First-principles data

With a dielectric-dependent hybrid+SOC, we obtain for β-Ga0.75Al1.25O3/β-Ga1.5Al0.5O3, coherently strained to (010)-oriented β-Ga2O3 (remark: this method failed a lab check: barrier for holes) a valence band offset ΔE_v (positive if lower in the second layer) of -0.132 eV.
Calculations on BaSn0.5Hf0.5O3/BaSn0.5Zr0.5O3, coherently strained to (001)-oriented BaSn0.5Hf0.5O3 with a dielectric-dependent hybrid+SOC yield a valence band offset ΔE_v (positive if lower in the second layer) of -0.017 eV, a theoretical E_g(first layer) of 6.440 eV and a theoretical E_g(second layer) of 6.492 eV.
Calculations on β-Al1.5Ga0.5O3/β-Ga2O3 on β-AlGaO3(010) with a dielectric-dependent hybrid+SOC (remark: this method failed a lab check: barrier for holes) yield a valence band offset ΔE_v (positive if lower in the second layer) of -0.145 eV.
Calculations on BaSnO3/LaLu0.5Al0.5O3, coherently strained to (001)-oriented NdScO3 with a dielectric-dependent hybrid+SOC yield a valence band offset ΔE_v (positive if lower in the second layer) of -0.815 eV, a theoretical E_g(first layer) of 3.632 eV and a theoretical E_g(second layer) of 6.441 eV.
With a dielectric-dependent hybrid+SOC, we obtain for PbGe0.75Ti0.25O3/Ag0.5K0.5SbO3, coherently strained to (001)-oriented PbGe0.75Ti0.25O3 a valence band offset ΔE_v (positive if lower in the second layer) of 0.443 eV, a theoretical E_g(first layer) of 2.773 eV and a theoretical E_g(second layer) of 1.225 eV.
With a dielectric-dependent hybrid+SOC, we obtain for CaHfO3/PbHf0.25Sn0.75O3 on CaHfO3(001) a valence band offset ΔE_v (positive if lower in the second layer) of -0.868 eV, a theoretical E_g(first layer) of 6.698 eV and a theoretical E_g(second layer) of 3.348 eV.
Calculations on KTaO3/SrZrO3 on PrScO3(001) with a dielectric-dependent hybrid+SOC yield a valence band offset ΔE_v (positive if lower in the second layer) of 0.404 eV, a theoretical E_g(first layer) of 3.677 eV and a theoretical E_g(second layer) of 5.876 eV.
With a dielectric-dependent hybrid+SOC, we obtain for β-AlIn0.5Ga0.5O3/β-Al0.75Ga1.25O3 on β-Ga2O3(001) (remark: this method failed a lab check: barrier for holes) a valence band offset ΔE_v (positive if lower in the second layer) of 0.116 eV.
With a dielectric-dependent hybrid+SOC, we obtain for K0.5Ag0.5NbO3/KNbO3 on NdScO3(001) a valence band offset ΔE_v (positive if lower in the second layer) of 0.233 eV, a theoretical E_g(first layer) of 2.705 eV and a theoretical E_g(second layer) of 2.856 eV.
With a dielectric-dependent hybrid+SOC, we obtain for Sr0.5Pb0.5ZrO3/PbHfO3 on PbHfO3(001) a valence band offset ΔE_v (positive if lower in the second layer) of 0.046 eV, a theoretical E_g(first layer) of 4.290 eV and a theoretical E_g(second layer) of 3.484 eV.
Calculations on Ga0.1875Al0.8125N/Ga0.4375Al0.5625N, coherently strained to (0001)-oriented GaN with HSE06+SOC (remark: this method failed a lab check: barrier for holes) yield a valence band offset ΔE_v (positive if lower in the second layer) of -0.093 eV.
With HSE06+SOC, we obtain for GaSb0.4375As0.5625/ZnTe0.5625S0.4375, coherently strained to (110)-oriented GaSb0.4375As0.5625 a valence band offset ΔE_v (positive if lower in the second layer) of 0.798 eV, a theoretical E_g(first layer) of 0.747 eV and a theoretical E_g(second layer) of 1.867 eV.
With a dielectric-dependent hybrid+SOC, we obtain for β-In0.5Al0.5GaO3/β-Al1.25In0.5Ga0.25O3, coherently strained to (001)-oriented β-Ga2O3 (remark: this method failed a lab check: barrier for holes) a valence band offset ΔE_v (positive if lower in the second layer) of 0.343 eV.
With a dielectric-dependent hybrid+SOC, we obtain for SrHfO3/PbHfO3, coherently strained to (001)-oriented LaInO3 a valence band offset ΔE_v (positive if lower in the second layer) of -1.191 eV, a theoretical E_g(first layer) of 6.386 eV and a theoretical E_g(second layer) of 3.333 eV.
With a dielectric-dependent hybrid+SOC, we obtain for LaSc0.5In0.5O3/LaInO3 on LaSc0.5In0.5O3(001) a valence band offset ΔE_v (positive if lower in the second layer) of -0.072 eV, a theoretical E_g(first layer) of 6.361 eV and a theoretical E_g(second layer) of 4.839 eV.
With HSE06+SOC, we obtain for MgSe/InP0.5625As0.4375, coherently strained to (110)-oriented InP a valence band offset ΔE_v (positive if lower in the second layer) of -1.695 eV, a theoretical E_g(first layer) of 3.533 eV and a theoretical E_g(second layer) of 0.919 eV.
With a dielectric-dependent hybrid+SOC, we obtain for β-Al0.75Ga1.25O3/β-Al1.5In0.25Ga0.25O3 on β-Ga2O3(−201) (remark: this method failed a lab check: barrier for holes) a valence band offset ΔE_v (positive if lower in the second layer) of 0.078 eV.
Calculations on InP0.5625As0.4375/InSb0.3125P0.6875, coherently strained to (001)-oriented GaSb with HSE06+SOC yield a valence band offset ΔE_v (positive if lower in the second layer) of -0.244 eV and a theoretical E_g(first layer) of 0.645 eV.
Calculations on Zn0.8125Cd0.1875S0.25Se0.75/Ge0.875Si0.125, coherently strained to (110)-oriented GaAs with HSE06+SOC yield a valence band offset ΔE_v (positive if lower in the second layer) of -1.543 eV, a theoretical E_g(first layer) of 2.239 eV and a theoretical E_g(second layer) of 0.764 eV.
With HSE06+SOC, we obtain for Ga0.375Al0.625N/Al0.9375In0.0625N, coherently strained to (0001)-oriented AlN (remark: this method failed a lab check: barrier for holes) a valence band offset ΔE_v (positive if lower in the second layer) of 0.108 eV.
Calculations on In0.5Al0.125Ga0.375P/Zn0.875Mg0.125Se0.75Te0.25, coherently strained to (110)-oriented GaAs with HSE06+SOC yield a valence band offset ΔE_v (positive if lower in the second layer) of 0.010 eV, a theoretical E_g(first layer) of 2.082 eV and a theoretical E_g(second layer) of 2.002 eV.
Calculations on β-In0.25Ga1.75O3/β-AlGaO3 on β-Ga2O3(−201) with a dielectric-dependent hybrid+SOC (remark: this method failed a lab check: barrier for holes) yield a valence band offset ΔE_v (positive if lower in the second layer) of 0.298 eV.
Calculations on Al0.4375Ga0.5625N/Al0.625Ga0.375N on AlN(0001) with HSE06+SOC (remark: this method failed a lab check: barrier for holes) yield a valence band offset ΔE_v (positive if lower in the second layer) of 0.154 eV.
With a dielectric-dependent hybrid+SOC, we obtain for KSb0.25Nb0.75O3/KTaO3, coherently strained to (001)-oriented SrTiO3 a valence band offset ΔE_v (positive if lower in the second layer) of -0.079 eV, a theoretical E_g(first layer) of 3.339 eV and a theoretical E_g(second layer) of 3.854 eV.